First-principles data

crystal  symmetry  system  method  remark  result
Al$_4$MoTi  Amm2  Zn incorporated on the Al sublattice (Zn$_\text{Al}$) (site 3 of 4), 1 in every 24 substituted  DFT-r2SCAN  -  ΔE$_{sub}$ 0.30 eV
ZnN$_2$H$_4$Se  P2$_1$  Cd incorporated on the Zn sublattice (Cd$_\text{Zn}$), 1 in every 4 substituted  WC  doubtful: it includes the strain energy of another functional's geometry  ΔE$_{sub}$ 0.40 eV
CaNi2Si2  I4/mmm  (100) surface, 6.0 Å film  DFT-PBE  -  surface energy per unit area 1.35 J/m2
ZrHfGe$_2$O$_8$  I$\bar{4}$m2  -  DFT (LDA)  -  electron band mass 0.53 m_0
In$_3$ScLa$_4$O$_{12}$  P$\bar{1}$  -  DFT-PBE  -  mean atomic volume 14.4 A^3/atom
WTaS$_3$Se  P3m1  Bi incorporated on the Se sublattice (Bi$_\text{Se}$) (next to 3 W), 1 in every 6 substituted  r2SCAN+D3(BJ)  -  D(E) averaged from about 0.4 eV below to about 0.4 eV above E$_F$ 0.457 states/eV per atom
MoSTe  R3m  2D form, layer count 2  DFT (LDA)  doubtful  E$_{vac}$ − E$_F$ 5.99 eV
BaCa2F6  P-3m1  (10-10) surface, 3.5 Å film  DFT-PBEsol  -  E$_{vac}$ − E$_{VBM}$ 7.90 eV
β-Co (001) surface  -  12.1-Å-thick slab  revPBE  -  net magnetization 1.68 μB per atom
Cd$_4$TeSe$_2$S  P$\bar{4}$2m  -  DFT-PBEsol  -  harmonic average of the effective mass of holes over crystal directions 0.154 m_0; Hill-averaged shear modulus G$_H$ 15.50 GPa; aggregate Young's modulus Y (VRH) 42.28 GPa; ω$_{max}$(Γ) of the simulation cell 250.1 1/cm; energy relative to the composition-weighted average of Cd$_4$Se$_3$S and Cd$_4$Te$_3$S in their P$\bar{4}$3m forms 7.843 meV atom⁻¹; ν$_H$ 0.364
Ti$_3$HfO$_8$  Cmmm  -  DFT-PBEsol  -  unit-cell parameter a 6.567 Å; lattice parameter b 6.609 Å; length of lattice vector c 6.042 Å
AlIn$_3$P$_4$  P$\bar{4}$m2  neutral P-on-In antisite defect (P$_\text{In}$) (site 1 of 2), supercell size: 32 atoms, reference: pure elements  SevenNet-l3i5 (machine-learned potential)  -  ΔE$_f$ 1.41 eV
TiHfSi$_2$ (010) surface  P2$_1$/m  7.4-Å-thick slab  DFT-r2SCAN  -  E$_{vac}$ − E$_F$ 3.75 eV
vacancy-ordered double perovskite SnCs$_2$Cl$_6$ (111) surface  -  6.2-Å-thick slab  DFT (LDA)  -  surface energy per unit area 0.15 J/m2
alpha-PtTi  -  -  DFT-r2SCAN  -  D(E) averaged from about 0.2 eV below to about 0.2 eV above E$_F$ 0.880 states/eV per atom; average v$_F$ 3.701 10⁵ m/s
P  -  sheet, under +0.8% of biaxial strain in its plane  PBE+D3  -  conduction band minimum below the vacuum level 4.07 eV